First-principles data

Compound & System & Theory & Remark & Result \\
\hline
amorphous SiO$_{2}$ with a surface OH density of 4.1 nm⁻² & Cl atom (bonded to Al; accepting an H bond from O; one of 2 alike) of intact adsorbed AlMeCl2, adsorbed at an areal density of 0.69/nm² & HSE06 ΔSCF on r2SCAN+rVV10 geometries & its lab check passed, but had no case like this; one small patch, and a learned potential made the glass; the surface is metastable, as it has a lower form & Cl 2p3/2 XPS binding energy referred to the vacuum level of the surface before adsorption and calibrated to a single measured peak 204.82 eV \\
adsorbate-free Ru(0001) & Cl atom (bonded to Si) of intact adsorbed Si(nPr)Cl3, adsorbed at an areal density of 0.99/nm² & RPBE ΔSCF on r2SCAN+rVV10 geometries & its lab check passed, but had no case like this; at best metastable, as a reacted form is lower; the hole is probably overscreened in this small cell; a charge-transfer final state, so the main line may lie higher & Fermi-referenced Cl 2p3/2 XPS binding energy calibrated to a single measured peak 200.54 eV \\